With transition-state theory on RPBE//r2SCAN+rVV10, we obtain for the reaction O-H* + (O)2Al(OiPr)* → (O)3Al* + iPrOH (later ligand exchange; following O-H* + AlMe2(OiPr) → O-AlMe(OiPr)* + CH4 and then O-H* + O-AlMe(OiPr)* → (O)2Al(OiPr)* + CH4; the grafted Al is bonded to two O and one OH of the surface) on hydroxylated (0001) surface of α-Al2O3 with a bridging OH density of 15.3 nm⁻² (surface cell area 1.37 nm²) (remark: r2SCAN+rVV10 missed its lab check on barriers; the products lie above the transition state) a lg(k/s⁻¹) at 100 °C of 4.4, a lg(k/s⁻¹) at 200 °C of 6.2, a lg(k/s⁻¹) at 300 °C of 7.4 and a lg(k/s⁻¹) at 400 °C of 8.2.
With HSE06 ΔSCF on r2SCAN+rVV10 geometries, we obtain for an I atom (bonded to Ti) of intact adsorbed TiI4 on bare Si(100), with buckled dimers (p(2×2)) (coverage 0.85 per nm²) (remark: not checked against measurements; at best metastable, as a reacted form is lower; a charge-transfer final state, so the main line may lie higher) a core-level I 3d5/2 binding-energy shift (relative to I bonded to Ti in gaseous titanium tetraiodide) of -2.03 eV.
With r2SCAN molecular dynamics, we obtain for a recoiling P atom in gallium(III) phosphide (F-43m, no. 216) (individual trajectory, 144-atom cell, T = 0 K, struck atom bound to 4 Ga atoms and given 14.3 eV of kinetic energy, directed about 3° from [111] and 68° from the direction of a bonding partner, Ga atom 4.0 Å forward along the recoil axis at a lateral offset of 2.0 Å) a final number of gallium vacancies (V_Ga) of 0.00, a final number of phosphorus vacancies (V_P) of 1, a number of displaced atoms remaining (interstitial, off-site or antisite) of 2, a N_repl (same-species replacements) of 0.00 and a final distance of the primary recoil atom from its original lattice site of 6.7 Å.
With r2SCAN+rVV10, we obtain for the reaction O-SiH(NMe2)2* + Me2NNH2 → O-SiH(NMe2)(NHNMe2)* + HNMe2 (co-reactant's ligand exchange; following O-H* + SiH(NMe2)3 → O-SiH(NMe2)2* + HNMe2; the grafted Si is bonded to one O of the surface) on α-cristobalite SiO2(101) at a hydroxyl coverage of 4.9 nm⁻² (one OH per silanol Si) (1.63 nm² surface cell) a slab HOMO energy vs. vacuum before reaction of -5.45 eV, a slab LUMO energy relative to vacuum before the reaction step of -1.02 eV, a position of the slab's highest filled level on the vacuum scale following the reaction and release of any volatile product of -5.67 eV and a lowest unoccupied eigenvalue of the final-state slab (E_vac = 0, any gas-phase product removed) of -1.04 eV.
With r2SCAN+rVV10, we obtain for the etch reaction CuI(s) + 2 PMe3(g) → CuI(PMe3)2(g) of bulk CuI (F-43m) an overall reaction energy, normalised to the number of atoms removed of -0.88 eV.
With HSE06-D3//r2SCAN+rVV10, we obtain for OH on the bare (001) surface of anatase TiO2 (non-dissociative adsorption, θ = 0.78 nm⁻²) (remark: not checked against measurements; the real surface's reconstruction is left out; the surface is metastable, as it has a lower form; a bond of the surface opens) an adsorption energy (negative if bound) of -2.45 eV.
With rev-vdW-DF2, we obtain for the SiH3SiH2SiH2* fragmentation step giving SiH3SiH2* + SiH2* on a CoSi2(110) slab with an Co/Si mixed termination (remark: the barrier may be far too high, as the path may not begin at the reactant's lowest pose) a transition-state Si–Si bond length for the bond being broken of 3.37 Å, a magnitude of the imaginary vibrational wavenumber at the saddle point, slab kept rigid of 57 cm⁻¹, a total net Bader charge of the adsorbed species in the TS geometry of 0.27 e and a zero-point energy correction to the forward activation energy of 0.09 eV.
With r2SCAN on HSE06 geometries, we obtain for a pair made of a Hf-for-La substitution and an O monovacancy in A-type lanthanum(III) oxide (charge 0, spin 1/2, on the O site with 4 La at a mean 2.39 Å, about Cs symmetry, nucleus: Hf with 4 O at 2.04 to 2.19 Å, part of the defect, 3.49 Å from the atom with the most spin) (remark: hardly checked against measurements for such a metal; this charge is never the stable one; the isotropic part lacks core polarization) an A_iso(¹⁷⁷Hf) of -148 MHz and a dipolar ¹⁷⁷Hf hyperfine coupling constant T (A∥ = a_iso + 2T) of 2.81 MHz.
With r2SCAN meta-GGA, we obtain for a Si dangling bond back-bonded to three O atoms near the interface of SiO2 on Si0.75Ge0.25(110) strained to Si (4.3 Å into the amorphous SiO2 from interface 2, total charge 0, reaction: Si-Cl + H2O → Si-OH + HCl) (remark: one path at one site in one model; an end point may not be fully relaxed; not checked against measurements) an energy of the reaction's starting structure, taking the isolated uncharged passivated site plus H2O in vacuum as zero of -0.15 eV, a transition-state energy ETS referenced to the isolated neutral passivated dangling bond and H2O(g) of 0.85 eV and a relative energy of the final state (zero = neutral passivated site alone + H2O gas) of 0.32 eV.
With HSE06 on r2SCAN geometries, we obtain for an O atom (bonded to 2 In and 2 Zn at 1.93 to 2.20 Å) (the lower in coupling of 2 such) in amorphous In-Zn-O with In:Zn = 1:1 (defect-free quenched configuration #7) (remark: such values missed their lab check; a learned potential made the glass) a ¹⁷O quadrupolar coupling constant C_Q of 1.03 MHz.
Calculations on a pair made of a F-for-O substitution and an In-for-Hf substitution in baddeleyite-type hafnium dioxide (+1 charge state, spin-1/2, at the O site with 3 Hf neighbors at an average distance of 2.08 Å, near-C1 symmetry) with DD-PBE0 on HSE06 geometries yield a total spin-up minus spin-down population of the F atoms of 0.00 electrons, a total spin-up minus spin-down population of the Hf atoms of -0.03 electrons, a total spin-up minus spin-down population of the In atoms of 0.00 electrons and a total spin-up minus spin-down population of the O atoms of 1.03 electrons.
Calculations on HCl adsorbed on Al-terminated γ-TiAl(110) precovered with 11.0 Cl per nm² (1.37 nm² cell) with RPBE//rev-vdW-DF2 (remark: the same calculation in rev-vdW-DF2 missed its lab check on clean surfaces; the surface itself rearranges; the layer rearranges into a lower form than its reference; may include a further rebuilding of the surface; the layer is metastable) yield an adsorption energy E_ads (negative = bound) of 0.02 eV and a change in adsorption energy relative to the clean surface (positive = weaker binding) of 0.05 eV.